Calculated properties

CaMgIn intermetallic (No. 139) by PET-OMat-S (machine-learned potential) (remark: without LO-TO splitting) => top zone-centre optical mode 222 cm⁻¹
titanium molybdenum niobium carbide TiMo2NbC2 (No. 6) by MACE-MPA-0 (machine-learned potential) (remark: without LO-TO splitting) => top zone-centre optical mode 566 cm⁻¹
potassium calcium magnesium telluride K2CaMg2Te4 (No. 12) by PBEsol => Debye temperature (elastic) 178.3 K
GaBAsSb (No. 156) by PET-MAD-S 1.6 (machine-learned potential) => formation energy per atom 0.1 eV atom⁻¹